Calculated properties

Within the Bethe-Salpeter equation for an X-ray absorption spectrum (on r2SCAN's bands), orthorhombic oxygen difluoride (space group No. 41) (element: F) is found to have a F K-edge XANES first-peak cross section (BSE) of 5.42 Mb.
Within the Bethe-Salpeter equation for an X-ray absorption spectrum (on r2SCAN's bands), orthorhombic hydrogen fluoride (space group No. 36) is found to have a F K-edge XANES first-peak cross section (BSE) of 0.97 Mb.